formula; space group; case; functional; remark; result
hcp elemental cadmium; -; -; RPBE + Boltzmann transport with electron-phonon scattering; "the same calculation in r2SCAN missed its lab check on Hall coefficients for a constant mean free path; the phonons aren't converged"; "ordinary low-field Hall coefficient R_H for B ∥ a at 295 K (negative for electrons) 1.18 ×10⁻¹⁰ m³/C; 295 K low-field ordinary Hall coefficient (B along c, electrons negative, holes positive) 0.819 ×10⁻¹⁰ m³/C; ordinary Hall effect (OHE) coefficient averaged over orientations at 295 K (weak field, negative for electrons) 1.06 ×10⁻¹⁰ m³/C; μ_Hall (295 K, e-ph scattering only, from direction-averaged quantities) 5.7 cm2/V·s"
Hf3As2; No. 62; r2SCAN structure, axes b < c < a; r2SCAN + Boltzmann transport with a constant relaxation time; this method missed its lab check on Hall coefficients for a constant mean free path; "ordinary low-field Hall coefficient R_H for B ∥ a at 295 K (negative for electrons) -8.77 ×10⁻¹⁰ m³/C; low-field Hall coefficient R_0 for H ∥ b at T = 295 K -30.7 ×10⁻¹⁰ m³/C; 295 K low-field ordinary Hall coefficient (B along c, electrons negative, holes positive) 0.748 ×10⁻¹⁰ m³/C; ordinary Hall effect (OHE) coefficient averaged over orientations at 295 K (weak field, negative for electrons) -12.9 ×10⁻¹⁰ m³/C"